First-principles data

compound	symmetry	theory	result
ZrTaFe7	Cm	SCAN+rVV10	DOS near EF (about ±0.2 eV) 0.645 states/eV per atom; spin polarization P close to the Fermi level -26.19 %; largest single-site spin moment (m_max) 2.441 μ_B
SiGe7N16	R-3	hybrid DFT (HSE06)	computed bandgap energy 4.10 eV
Rh3Ni	P63/mmc	PET-OMat-S (machine-learned potential)	volume per atom 13.4 A^3/atom
ZrTe3Se	Ama2	SevenNet-l3i5 (machine-learned potential)	G_Hill 12.07 GPa; modulus of elasticity (Hill average) 29.77 GPa; Hill-averaged Poisson ratio 0.234; polycrystalline longitudinal sound velocity 2.427 km/s; transverse acoustic velocity vT in polycrystalline form 1.431 km/s; Debye temperature from elastic constants 150.0 K